{"compound": "ScGe", "space_group": "Cmcm", "system": "face: (0 1 0)", "method": "r²SCAN", "weighted surface energy γ̄ (Wulff shape) [J/m²]": 1.09, "percentage of total facet area from the dominant form in the equilibrium morphology [%]": 70, "ECS flatness": 1.07, "particle elongation (Gibbs–Wulff construction)": 1.03, "sphericity of the Wulff shape": 0.87, "formation energy of a 5 nm nanoparticle [eV/atom]": -0.717}
{"compound": "Cs2Cu2ThS4", "space_group": "Pbam", "system": "(210) surface", "method": "r²SCAN", "remark": "may be polar", "surface energy per unit area [J/m²]": 0.28}
{"compound": "LaCoBe", "space_group": "P4/nmm", "method": "r²SCAN", "formation energy [eV/atom]": 0.06}
{"compound": "RhVO4", "space_group": "I4_1md", "method": "HSE", "calculated minimum direct energy gap [eV]": 1.49, "mass per unit volume [g/cm³]": 6.03, "energy relative to competing phases [meV atom⁻¹]": 94}
{"compound": "FeOsAl4 (116)", "space_group": "I4_1/amd", "system": "NM calculation", "method": "r²SCAN", "surface energy per unit area [J/m²]": 2.21}
{"compound": "Cu15TaNb4S20", "space_group": "P-4", "method": "r²SCAN", "mass per unit volume [g/cm³]": 4.33, "energy relative to competing phases [meV atom⁻¹]": 0, "cohesive energy [eV/atom]": 4.48}
{"compound": "Hg2OCl2", "space_group": "P-1", "system": "V_O defect", "method": "the study of a defect in HSE06 (with r2SCAN+rVV10's lattice and size correction)", "HSE06 donor charge transition level below the conduction band minimum [eV]": 1.83, "depth of the deepest O vacancy level from the nearest band edge (HSE06) [eV]": 0.88}
{"compound": "CoAl3", "space_group": "C2/m", "system": "(20-1) surface, no spin", "method": "r²SCAN", "workfunction [eV]": 4.17}
{"compound": "Sc2V3C4", "space_group": "I4/m", "system": "(001) surface", "method": "r²SCAN", "surface energy per unit area [J/m²]": 1.72}
{"compound": "Co4IrPd4", "space_group": "I4/mmm", "method": "r²SCAN", "atomic volume [Å^3/atom]": 13.2}
{"compound": "Mg(NH2)F", "space_group": "Pmm2", "method": "r²SCAN", "shear modulus [GPa]": 12, "Young's modulus E [GPa]": 31}
{"compound": "Sr2CdF6", "space_group": "I4/mmm", "method": "r2SCAN+rVV10", "mass per unit volume [g/cm³]": 4.98, "energy relative to competing phases [meV atom⁻¹]": 22, "cohesive energy [eV/atom]": 4.85}
{"compound": "BiGe7O15F (-111)", "space_group": "P1", "method": "r²SCAN", "surface energy per unit area [J/m²]": 0.67}
{"compound": "Au3TaS4", "space_group": "P-43m", "method": "r²SCAN", "magnetic moment per atom [μ_B/atom]": 0.00}
{"compound": "ScNiC2 (100)", "space_group": "Amm2", "method": "the study of adsorption in HSE06 (starting from r2SCAN's structures)", "H adsorption energy (HSE06) [eV]": -0.97, "adsorption energy E_ads of CO calculated with the HSE06 hybrid functional [eV]": -1.82, "HSE06 adsorption energy difference E_ads(H) − E_ads(CO) [eV]": 0.85}
{"compound": "Zr2N2Po", "space_group": "P2_1/m", "method": "r2SCAN+rVV10", "formation energy [eV/atom]": -1.58}
{"compound": "Ti4GaGe", "space_group": "P-6", "method": "revTPSS", "formation energy [eV/atom]": -0.58}
{"compound": "Tl2Ga2Se3S", "space_group": "Aea2", "method": "an optimally tuned hybrid (PBE-based)", "tuned short-range Fock exchange fraction α [%]": 28.0, "Wannier function spread (tuning orbital) [Å²]": 3.31}
{"compound": "KFeMo2O8", "space_group": "P-3m1", "system": "element: Li", "method": "derived from the filling of voids (a learned potential's choice of filling)", "gravimetric capacity when filled with Li [mAh/g]": 64}
{"compound": "SrNbO3", "space_group": "P2_1/c", "method": "r²SCAN", "shear modulus [GPa]": 59, "Young's modulus E [GPa]": 149}
{"compound": "PdV2F12", "space_group": "P21", "method": "r2SCAN+U+rVV10", "magnetic moment per atom [μ_B/atom]": 0.00}
{"compound": "Os2IrP6 (103)", "space_group": "Pnnm", "method": "r²SCAN", "surface energy per unit area [J/m²]": 1.12}
{"compound": "Ta2O5", "space_group": "C2", "method": "G₀W₀@r2SCAN (with r2SCAN's spin-orbit coupling added)", "calculated min. direct gap (G0W0, incl. SOC) [eV]": 4.37, "calculated minimum direct gap minus fundamental gap from G0W0 with spin-orbit coupling [eV]": 0.47}
{"compound": "Ta2WMo2O14", "space_group": "P1", "method": "HSE", "calculated minimum direct energy gap [eV]": 3.95, "calculated E_gap with SO coupling [eV]": 3.82}
{"compound": "YSc3Hf5Ge8Se24", "space_group": "Cm", "method": "r2SCAN+D4", "formation energy [eV/atom]": -1.12}
{"compound": "KNd12Co12Si12", "space_group": "Cmmm", "method": "r2SCAN+rVV10", "remark": "4f levels left out", "calculated electronic band gap [eV]": 0.00}
{"compound": "Sc2WO6", "space_group": "P321", "method": "HSE", "calculated minimum direct energy gap [eV]": 4.67, "calculated E_gap with SO coupling [eV]": 4.50}
{"compound": "Hf3O3N2", "space_group": "Cmc2_1", "method": "HSE", "calculated minimum direct energy gap [eV]": 4.62}
{"compound": "Sr15Ti16N32", "space_group": "P4mm", "method": "r²SCAN", "mass per unit volume [g/cm³]": 4.52, "energy relative to competing phases [meV atom⁻¹]": 59, "cohesive energy [eV/atom]": 5.58, "N(EF) [per eV per atom]": 0.27}
{"compound": "Pr4Ni25", "space_group": "P6/mmm", "method": "r²SCAN", "mass per unit volume [g/cm³]": 8.27, "energy relative to competing phases [meV atom⁻¹]": 119, "N(EF) [per eV per atom]": 0.83}
{"compound": "CsBa3(CN2)(N3)F4", "space_group": "P21212", "method": "r2SCAN+rVV10", "mass per unit volume [g/cm³]": 4.43, "energy relative to competing phases [meV atom⁻¹]": 53, "cohesive energy [eV/atom]": 5.16}
{"compound": "γ-Ge3N4", "space_group": "Fd-3m", "method": "r²SCAN", "ionisation energy of a hydrogen-like donor [meV]": 28.3, "aB* of a hydrogen-like donor [angstrom]": 16.7, "static dielectric constant for point-charge screening": 15.0}